## hexagonal MoTa₂N₃ [P6̄2m]
r2SCAN meta-GGA results
density: 13.10 g/cm³
decomposition energy (negative if stable): 66 meV atom⁻¹
cohesive energy of the solid: 7.01 eV atom⁻¹
total DOS at the Fermi energy: 0.47 per eV per atom

## rhombohedral SnHg₃O₂F₆ [R3̄m]
B3LYP, of the electrons alone, at long wavelengths results
refractive index anisotropy (Δn): 0.351
refraction index: 1.773

## orthorhombic ZnMg₂S₃ [Imm2]
r2SCAN meta-GGA results
electron DOS mass: 0.26 m_0
density of states effective mass of holes m_dh: 3.19 m_0
smallest vertical gap to the next band up among states near the conduction band edge: 1.52 eV
lightest principal electron mass: 0.24 m_0
heaviest principal electron mass: 0.29 m_0
abs(E_c↑ − E_c↓): 0.00 eV

## trigonal Zn₆Cu₁₁GeSe₃S₁₅ [P31m]
r2SCAN meta-GGA results
volume: 18.7 A^3/atom